Formula; Symmetry; Case; experiment; Method; Remark; Result
Mg2Zn5O7; Cm; -2.4% biaxial strain in the (001) plane; -; PBEsol; -; "hole mass (harmonic mean over directions) 0.668 m_e; energy relative to the unstrained cell 9.591 meV/atom; mean in-plane stress, positive in tension -5.155 GPa"
AgBiI4; Imma; +3% shear strain between [100] and [001]; -; r²SCAN; doubtful; hole mass (harmonic mean over directions) 1.209 m_e
Si₆GeC₅; P31m, #157; -; -; LAK; -; hole mass (harmonic mean over directions) 0.527 m_e
LuLi₂Cl₅; I4/m, #87; -; -; LDA; doubtful; hole mass (harmonic mean over directions) 1.125 m_e
silver orthoborate; R-3c, #167; +1.5% biaxial strain in the (0001) plane; -; PBE; doubtful; hole mass (harmonic mean over directions) 2.790 m_e
NbTaO₅; P2/m, #10; +1.5% biaxial strain in the (001) plane; -; PBE; -; hole mass (harmonic mean over directions) 2.034 m_e
WSSe; Cm, #8; +3% uniaxial strain along [010], other dimensions held; -; GLLB-SC; -; hole mass (harmonic mean over directions) 0.717 m_e
AlB₆N₇; Fmm2, #42; at 4 GPa; -; r²SCAN+D3(BJ); -; hole mass (harmonic mean over directions) 1.092 m_e
Zn₆S₂Se₃Te; P3m1, #156; +4.5% shear strain between [0001] and [1-100]; -; PBE+D3(BJ)+U; -; hole mass (harmonic mean over directions) 0.320 m_e
Na₄SeSO₈; F222, #22; -2.4% uniaxial strain along [100]; -; r²SCAN+D3(BJ); doubtful; hole mass (harmonic mean over directions) 4.443 m_e
GaLu₃O₆; R3, #146; -; -; r²SCAN; doubtful; hole mass (harmonic mean over directions) 2.485 m_e
Ga₃In₂AlN₆; Cm, #8; +1% uniaxial strain along [100]; -; PBE; -; "hole mass (harmonic mean over directions) 0.333 m_e; energy relative to the unstrained cell 0.842 meV/atom; uniaxial stress, positive in tension 2.188 GPa"
YAuK₂Cl₆; Fm-3m, #225; -; -; LAK; -; hole mass (harmonic mean over directions) 0.942 m_e
CuK₂As; Cmcm, #63; at 3 GPa; -; PBEsol; doubtful; hole mass (harmonic mean over directions) 2.430 m_e
lonsdaleite (C); P63/mmc; at 8 GPa; C (diamond, Fd-3m): hole mass = 1.1 m_e (single crystal, effective mass from Hall data, natural p-type, Hall measurements); GFN1-xTB (tight binding); -; hole mass (harmonic mean over directions) 0.544 m_e
Zn2SnGeO6; C2/m; -1% uniaxial strain along [001]; -; PBE; doubtful; hole mass (harmonic mean over directions) 1.473 m_e
cadmium gallate spinel; -; -; -; LDA; doubtful; hole mass (harmonic mean over directions) 1.367 m_e
gallium(III) oxide; R-3c, #167; on the lattice of Sc2O3; -; MS2; -; hole mass (harmonic mean over directions) 1.576 m_e
Cs4Au6S5; P31m; -; -; PBEsol; -; hole mass (harmonic mean over directions) 2.901 m_e
β-germanium(IV) nitride; P6₃/m, #176; -; -; PBE; doubtful; hole mass (harmonic mean over directions) 6.295 m_e
hafnium germanate; Cmmm, #65; +1% biaxial strain in the (001) plane; -; LAK; -; "hole mass (harmonic mean over directions) 1.737 m_e; energy relative to the unstrained cell 1.993 meV/atom; mean in-plane stress, positive in tension 3.950 GPa"
MoW₂O₉; Cmmm, #65; +1.6% biaxial strain in the (001) plane; -; PBEsol; doubtful: the gap is so narrow that the bands may be inverted; hole mass (harmonic mean over directions) 1.885 m_e
Bi2CoFeO6; R3; -; -; vdW-DF-cx; doubtful: the gap is so narrow that the bands may be inverted; hole mass (harmonic mean over directions) 0.871 m_e
Zn₄CdS₅; P3m1, #156; -; -; r²SCAN; -; hole mass (harmonic mean over directions) 0.676 m_e